{"compound": "B3InN4", "space_group": "C2/m", "method": "rev-vdW-DF2", "V/N [Å3/atom]": 10.6}
{"compound": "AuCSc", "space_group": "P6_3mc", "method": "PET-MAD-S 1.6 (machine-learned potential)", "lowest zone-center optical phonon frequency (negative if imaginary) [cm^-1]": -570.5}
{"compound": "ordered Ge0.625Sn0.375", "space_group": "P3m1", "method": "GFN1-xTB (tight binding)", "V/N [Å3/atom]": 27.3}
{"compound": "GeNa2O3", "space_group": "Cmc2_1", "system": "under 5 GPa pressure", "method": "HSE06@PBE", "theoretical direct gap Eg,dir [eV]": 5.322}
{"compound": "Ti4ZnSnN2", "space_group": "P-6m2", "system": "+1% biaxial strain in the (0001) plane", "method": "MS2", "electronic DOS in a window of about ±0.2 eV centered on the Fermi energy [states/eV per atom]": 0.532}
{"compound": "CaO6SnSrTi", "space_group": "I-4", "method": "revPBE", "theoretical bandgap [eV]": 2.80}
{"compound": "BiGaS3", "space_group": "P2_1/m", "method": "AM05", "remark": "doubtful: it includes the strain energy of another functional's geometry", "heat of formation [eV per atom]": -0.49}
{"compound": "4H-ZnS", "space_group": "P63mc", "system": "+3% biaxial strain in the (0001) plane, other dimensions held", "experiment": "unstrained ZnS (phase not stated): electron mass = 0.28 m_e (300 K)", "method": "r2SCAN", "electron band mass [mₑ]": 0.19}